Computed values

compound  symmetry  case  functional  remark  result
Sc₂WC₃  Immm  -  r²SCAN  -  shear elastic modulus 178 GPa; E 426 GPa
Cs₈TlPb₆BiO₁₂  R3  temperature: 300  Boltzmann equation in r2SCAN  -  isotropic average of the lattice thermal conductivity at 300 K at the r2SCAN level 0.65 W m⁻¹ K⁻¹; worst-direction phonon thermal conductivity k_ph at 300 K (Boltzmann transport, r2SCAN) 0.64 W m⁻¹ K⁻¹; ratio of maximum to minimum directional lattice thermal conductivity at 300 K from the Boltzmann transport equation with the r2SCAN functional 1.01; mean ratio of phonon line width to phonon frequency at 300 K (DFT-BTE, r2SCAN) 7.28 %; fractional contribution of intermode tunnelling to κ_ph at T = 300 K from the phonon Boltzmann equation in r2SCAN 32.17 %
ScIr₃H  Pm3̄m  -  r²SCAN  -  net spin moment 0.0 μB/atom
Cu2GeO3  Cm  no spin  HSE  -  E_f -1.1 eV per atom
CdTe  P6₄22  -  phonons at Γ and the response to a field (r2SCAN+rVV10)  -  static dielectric constant used in AMSET 17.7; effective PO phonon energy ħω_PO 12 meV
Ca2CuNi2V3O12  P21/c  temperature: 300, mass of: Cu, mass: 107.9  Boltzmann equation in r2SCAN+U, with Cu's mass set to 107.9  without scattering by spins  lattice thermal conductivity along the b axis at 300 K (BTE, r2SCAN+U) with the atomic mass of one element modified 1.67 W m⁻¹ K⁻¹; c-axis lattice thermal conductivity at 300 K from the Boltzmann transport equation in r2SCAN+U with the atomic mass of one element modified 2.04 W m⁻¹ K⁻¹
Zr₂S  P6₃/mmc  -  r²SCAN  -  calculated density 5.91 g cm⁻³; signed distance to the hull of all other phases (positive above) 93 meV atom⁻¹; cohesive energy E_c 5.92 eV per atom; density of states at the Fermi level 0.81 per eV per atom
BaIr₂Sn₂  P4/nmm  gap: HSE06  r2SCAN, with independent particles  -  film thickness required to reach an optical density of 3 at 193 nm 63 nm; real part of the film's complex refractive index at 193 nm 1.95; film extinction coefficient at 193 nm 1.67